Calculated properties

| Crystal | Symmetry | Case | Functional | Remark | Result |
|---|---|---|---|---|---|
| cubic Mo | No. 229 | self-supporting film (orientation (110), thickness 2.23 nm), 10 atomic layers, 300 K, current along [001] | RPBE on rescaled r2SCAN geometries | not checked against measurements | Sharvin conductance per unit width with E_F shifted by -0.2 eV 36.3 G₀/nm; Sharvin conductance per unit width with E_F shifted by -0.1 eV 36.3 G₀/nm; Sharvin conductance per unit width with E_F shifted by +0.1 eV 38.7 G₀/nm; Sharvin conductance per unit width with E_F shifted by +0.2 eV 41.3 G₀/nm |
| hexagonal TaN | No. 187 | self-supporting film (orientation (0001), thickness 0.72 nm), 5 atomic layers, both faces Ta-terminated, with 6.7 N atoms/nm² adsorbed in an ordered layer on the top face, 300 K, current along [11-20] | r2SCAN | not checked against measurements | Sharvin conductance per unit width with E_F shifted by -0.2 eV 7.55 G₀/nm; Sharvin conductance per unit width with E_F shifted by -0.1 eV 7.43 G₀/nm; Sharvin conductance per unit width with E_F shifted by +0.1 eV 6.62 G₀/nm; Sharvin conductance per unit width with E_F shifted by +0.2 eV 6.39 G₀/nm |
| cubic Mo3Si | No. 223 | self-supporting film (orientation (111), thickness 0.46 nm), 7 atomic layers, both faces Si-terminated, 300 K, current along [10-1] | RPBE on rescaled r2SCAN geometries | not checked against measurements | Sharvin conductance per unit width with E_F shifted by -0.2 eV 1.28 G₀/nm; Sharvin conductance per unit width with E_F shifted by -0.1 eV 1.85 G₀/nm; Sharvin conductance per unit width with E_F shifted by +0.1 eV 2.48 G₀/nm; Sharvin conductance per unit width with E_F shifted by +0.2 eV 1.77 G₀/nm |
| Nb | Im-3m | free-standing 0.48 nm thick (111) film, 5 atomic layers, 300 K, current along [10-1] | r2SCAN | not checked against measurements | Sharvin conductance per unit width with E_F shifted by -0.2 eV 4.02 G₀/nm; Sharvin conductance per unit width with E_F shifted by -0.1 eV 3.69 G₀/nm; Sharvin conductance per unit width with E_F shifted by +0.1 eV 3.98 G₀/nm; Sharvin conductance per unit width with E_F shifted by +0.2 eV 4.41 G₀/nm |
| cubic NiSi2 | No. 225 | self-supporting film (orientation (111), thickness 0.31 nm), 3 atomic layers, both faces Si-terminated and cut 0.78 Å above the next Ni layer, 300 K, current along [1-21] | r2SCAN | not checked against measurements | Sharvin conductance per unit width with E_F shifted by -0.2 eV 2.73 G₀/nm; Sharvin conductance per unit width with E_F shifted by -0.1 eV 3.53 G₀/nm; Sharvin conductance per unit width with E_F shifted by +0.1 eV 4.47 G₀/nm; Sharvin conductance per unit width with E_F shifted by +0.2 eV 4.41 G₀/nm |
| cubic CoSi2 | No. 225 | self-supporting film (orientation (111), thickness 0.31 nm), 3 atomic layers, both faces Si-terminated and cut 0.77 Å above the next Co layer, 300 K, current along [10-1] | PBEsol on rescaled r2SCAN geometries | not checked against measurements | ballistic-limit G/W 4.42 G₀/nm; specific ballistic conductance G_b/A 1.12 ×10¹⁵ S/m²; per-area ballistic conductance ratio (G/A)/(G/A)_bulk 1.39; conductivity normalised by its bulk value at the same constant τ 1.49 |
| hexagonal Co | No. 194 | self-supporting film (orientation (0001), thickness 0.4 nm), 2 atomic layers, 300 K, current along [1-100] | PBEsol | not checked against measurements | ballistic-limit G/W 6.41 G₀/nm; specific ballistic conductance G_b/A 1.25 ×10¹⁵ S/m²; per-area ballistic conductance ratio (G/A)/(G/A)_bulk 1.15; conductivity normalised by its bulk value at the same constant τ 1.31; relative contribution of the majority spin channel to the total ballistic conductance 44 % |
| hexagonal Ru | No. 194 | self-supporting film (orientation (11-20), thickness 0.27 nm), 2 atomic layers, 300 K, current along [0001] | PBEsol + non-self-consistent spin-orbit coupling on rescaled r2SCAN geometries | not checked against measurements; functionals differ widely on its moments | Sharvin conductance per unit width with E_F shifted by -0.2 eV 3.60 G₀/nm; Sharvin conductance per unit width with E_F shifted by -0.1 eV 3.72 G₀/nm; Sharvin conductance per unit width with E_F shifted by +0.1 eV 3.53 G₀/nm; Sharvin conductance per unit width with E_F shifted by +0.2 eV 3.15 G₀/nm |
| tetragonal NbAs | No. 109 | self-supporting film (orientation (112), thickness 1.13 nm), 10 atomic layers, unlike faces with the top one Nb-terminated, 300 K, current along [11-1] | RPBE on rescaled r2SCAN geometries | not checked against measurements; functionals differ widely on its moments | ballistic-limit G/W 3.32 G₀/nm; specific ballistic conductance G_b/A 0.225 ×10¹⁵ S/m²; per-area ballistic conductance ratio (G/A)/(G/A)_bulk 7.07; conductivity normalised by its bulk value at the same constant τ 3.54; relative contribution of the majority spin channel to the total ballistic conductance 52 % |
| Cu | Fm-3m | free-standing 1.24 nm thick (111) film, 6 atomic layers, with 9 H atoms/nm² adsorbed in an ordered layer on the top face, 300 K, current along [10-1] | r2SCAN | not checked against measurements | Sharvin conductance per unit width with E_F shifted by -0.2 eV 12.1 G₀/nm; Sharvin conductance per unit width with E_F shifted by -0.1 eV 13.0 G₀/nm; Sharvin conductance per unit width with E_F shifted by +0.1 eV 12.8 G₀/nm; Sharvin conductance per unit width with E_F shifted by +0.2 eV 12.6 G₀/nm |
| PtSi | Pnma | free-standing 1.19 nm thick (001) film, 16 atomic layers, both faces Si-terminated and cut 0.66 Å above the next Pt layer, 300 K, current along [100] | PBEsol on rescaled r2SCAN geometries | not checked against measurements | Sharvin conductance per unit width with E_F shifted by -0.2 eV 4.99 G₀/nm; Sharvin conductance per unit width with E_F shifted by -0.1 eV 4.48 G₀/nm; Sharvin conductance per unit width with E_F shifted by +0.1 eV 4.39 G₀/nm; Sharvin conductance per unit width with E_F shifted by +0.2 eV 5.83 G₀/nm |
| cubic AlRh | No. 221 | self-supporting film (orientation (110), thickness 0.63 nm), 3 atomic layers, 300 K, current along [001] | PBEsol on rescaled r2SCAN geometries | not checked against measurements | ballistic-limit G/W 6.87 G₀/nm; specific ballistic conductance G_b/A 0.844 ×10¹⁵ S/m²; per-area ballistic conductance ratio (G/A)/(G/A)_bulk 1.75; conductivity normalised by its bulk value at the same constant τ 1.34 |
| orthorhombic AlCu3 | No. 59 | self-supporting film (orientation (100), thickness 0.21 nm), with the a axis shorter than b, 1 atomic layer, 300 K, current along [010] | PBEsol on rescaled r2SCAN geometries | not checked against measurements | Sharvin conductance per unit width with E_F shifted by -0.2 eV 4.27 G₀/nm; Sharvin conductance per unit width with E_F shifted by -0.1 eV 3.97 G₀/nm; Sharvin conductance per unit width with E_F shifted by +0.1 eV 3.50 G₀/nm; Sharvin conductance per unit width with E_F shifted by +0.2 eV 3.34 G₀/nm |
| Au | Fm-3m | free-standing 1.24 nm thick (100) film, 6 atomic layers, 300 K, current along [001] | r2SCAN | not checked against measurements | ballistic-limit G/W 12.9 G₀/nm; specific ballistic conductance G_b/A 0.806 ×10¹⁵ S/m²; per-area ballistic conductance ratio (G/A)/(G/A)_bulk 0.929; conductivity normalised by its bulk value at the same constant τ 0.885 |
| hexagonal MoP | No. 187 | self-supporting film (orientation (0001), thickness 1.11 nm), 7 atomic layers, both faces Mo-terminated, with 5.5 O atoms/nm² adsorbed in an ordered layer on the top face, 300 K, current along [11-20] | RPBE on rescaled r2SCAN geometries | not checked against measurements | Sharvin conductance per unit width with E_F shifted by -0.2 eV 9.28 G₀/nm; Sharvin conductance per unit width with E_F shifted by -0.1 eV 8.35 G₀/nm; Sharvin conductance per unit width with E_F shifted by +0.1 eV 6.30 G₀/nm; Sharvin conductance per unit width with E_F shifted by +0.2 eV 5.78 G₀/nm |
| Ir | Fm-3m | free-standing 0.41 nm thick (110) film, 3 atomic layers, 300 K, current along [001] | RPBE on rescaled r2SCAN geometries | not checked against measurements | Sharvin conductance per unit width with E_F shifted by -0.2 eV 5.89 G₀/nm; Sharvin conductance per unit width with E_F shifted by -0.1 eV 5.46 G₀/nm; Sharvin conductance per unit width with E_F shifted by +0.1 eV 10.9 G₀/nm; Sharvin conductance per unit width with E_F shifted by +0.2 eV 10.1 G₀/nm |